{"formula": "reaction Ru(C2H5)Cp(CO)2* → Ru(CH3CH)Cp(CO)2* + H* on Ru(10-11)", "xc": "optB88-vdW//rev-vdW-DF2", "remark": "the same calculation in rev-vdW-DF2 missed its lab check", "activation barrier from the adsorbed reactant [eV]": 0.48, "energy of the transition state relative to the gas-phase reactant [eV]": -2.68}